amorphous In-Ga mixed oxide with a molar In-to-Ga ratio of 1:5, Ga atom (with a share of the trapped electrons; neighbours O at 1.92, 1.93, 1.97 and 2.11 Å; nearest metal Ga at 2.50 Å; 1.78 Å from the defect) at an O vacancy holding one H (charge -1; as H on metal; the missing O was bonded to 3 Ga; nearest metals Ga at 1.8 Å, Ga at 1.8 Å, Ga at 2.0 Å, Ga at 3.3 Å and Ga at 3.6 Å) by r²SCAN (remark: not checked against measurements; a learned potential made the glass; metals trap two of the electrons, and in HSE06 such forms are almost never as stable as charge +1; without the cell's charged background, about 0.2 eV higher per unit of positive charge; with the core hole its sign may differ) => initial-state Ga 1s binding-energy shift (relative to its element's mean in the defect-free film) -0.35 eV, initial-state Ga 1s binding-energy shift (relative to the same atom without the defect) -0.02 eV